Computed values

[HSE06] baddeleyite-type hafnium dioxide, F_{O}-H_{i}, charge +1, spin 1/2, on the O site with 3 Hf at a mean 2.08 Å, about C1 symmetry, nucleus: Hf with 7 O at 2.10 to 2.23 Å and 1 H at 2.34 Å, with the most spin (remark: hardly checked against measurements for such a metal; this charge is never the stable one; the orbital term is left out, and may be large; the isotropic part lacks core polarization): isotropic component of the ¹⁷⁷Hf hyperfine tensor = -11.0 MHz, dipolar ¹⁷⁷Hf hyperfine coupling constant T (A∥ = a_iso + 2T) = 7.39 MHz